According to DFT-PBEsol, CrMg3 (I4/mmm) has a DOS within ~0.2 eV of EF of 0.546 states/eV per atom, an electron spin polarization in an energy window around EF of -7.69 % and a maximum local spin moment of 3.855 μ_B. At the HSE06+D3 level, Kr (Fm-3m) shows a compression modulus of 2 GPa. As measured, Kr (fcc, Fm-3m) has a bulk modulus of 3.5 GPa (0 K, adiabatic). At the PET-OMAD-S+D3(BJ) (machine-learned potential) level, CaP4 (P21/c) shows a compression modulus of 53 GPa. According to rVV10, ZnMoO4 (C2/c) has an electron effective mass of 3.54 m0. At the DFT-PBEsol level, FeAlSn (I4mm) (+1.5% biaxial strain in the (001) plane) shows a DOS within ~0.2 eV of EF of 0.201 states/eV per atom, an average Fermi velocity of 5.732 10⁵ m/s, an electron spin polarization in an energy window around EF of 85.62 %, a maximum local spin moment of 1.189 μ_B, a magnetocrystalline anisotropy per atom (positive favours an easy axis over an easy plane) of 0.032 meV/atom and a MAE density (easy axis if positive) of 0.330 MJ/m³. At the DFT-r2SCAN level, ordered Cu5Al0.5In0.5 (P-62m) (+2% biaxial strain in the (0001) plane) shows a lattice strain Δd/d0 of the (0001) planes of -1.401 %. According to DFT (LDA), Ca5Pt4 (C2/m) (remark: doubtful: the k-mesh, or the interpolation on it, may be too coarse) has a DOS within ~0.2 eV of EF of 0.275 states/eV per atom. According to DFT-r2SCAN, ordered ScAs0.5Sb0.5 (Fd-3m) has a volume of 23.0 A^3/atom. At the DFT-HSE06 level, PbSi3C2Ge2 (P-4m2) shows a calculated band gap of 0.00 eV. At the MACE-MPA-0 (machine-learned potential) level, TiCoIrAl (P4222) (on the lattice of TiCoNiAl) shows a VRH shear modulus G of 86.87 GPa, an E_Hill of 237.0 GPa, a C11 of 352.9 GPa, a C12 of 259.0 GPa, a C13 of 260.7 GPa and a C33 of 352.6 GPa. According to DFT-HSE06, SrLa2PbO6 (R-3) has a calculated band gap of 3.97 eV. At the DFT-PBEsol level, SrWO3 (Pm-3m) shows a heat of formation of -2.48 eV per atom. At the PET-MAD-S 1.6 (machine-learned potential) level, AuCu5Sn6 (C2/m) (remark: without LO-TO splitting) shows an ω_max(Γ) of 220 1/cm. According to r²SCAN+D3(BJ), TeAsI (C2/m) has a reciprocal of the direction-averaged inverse hole effective mass of 1.099 m0, a VRH shear modulus G of 9.57 GPa, an E_Hill of 25.01 GPa, a ΔE (vs. P3m1 phase) of 0.03 meV/atom and a Hill-averaged Poisson ratio of 0.306. According to DFT-PBEsol, Mn2CoIn (F-43m) (remark: doubtful) has a DOS within ~0.2 eV of EF of 0.532 states/eV per atom, an average Fermi velocity of 1.796 10⁵ m/s, an electron spin polarization in an energy window around EF of 20.06 % and a maximum local spin moment of 3.039 μ_B. According to PET-MAD-S 1.6 (machine-learned potential), Y2Ga2Ti2N (I4/mmm) has a C44 of 13.68 GPa, a Hill-averaged Poisson ratio of 0.390, an aggregate compressional wave velocity VP of 4.112 km s⁻¹, a polycrystalline shear wave velocity of 1.749 km s⁻¹ and a Debye temperature derived from elastic moduli of 208.3 K. According to HSE03, Hf2CSe (P63/mmc) has a calculated band gap of 0.00 eV. At the PET-OMat-S (machine-learned potential) level, K5Co2S4Br (I4mm) (remark: without LO-TO splitting) shows an ω_max(Γ) of 283 1/cm. At the DFT-r2SCAN level, Na4AlGaF10 (C2/m) shows a volume of 12.4 A^3/atom. At the PBEsol+D3(BJ)-ATM level, YPd2Al3 (P6/mmm) shows a min. optical phonon freq. at Γ (imag. as negative) of 107.7 1/cm. At the DFT-r2SCAN level, Pt5InAl4 (P4/mmm) shows a volume of 15.1 A^3/atom. According to MS0, ordered Ba0.25Ca0.75S (P4/mmm) has a heat of formation of -2.27 eV per atom. According to r²SCAN+D3(BJ), POBr3 (Aem2) has a crystal density of 3.207 g cm⁻³, an avg. NN distance rNN of 1.892 Å, a lattice constant a of 8.443 Å, a unit cell dimension b of 10.81 Å, a c-axis lattice parameter of 6.505 Å and an average distance from the P site to its first coordination shell of 1.456 Å. When POBr3 (phase not stated) is measured, the density is 3.342 g/cm³ (194 K). According to DFT-PBEsol, CoPt6Ni (P4/mmm) has a volume of 14.0 A^3/atom.